HSE06 hybrid DFT predicts that Al1 N2 Sc1 (space group P-4m2) (fixed GaAlN2 cell) has a theoretical smallest direct gap of 4.230 eV.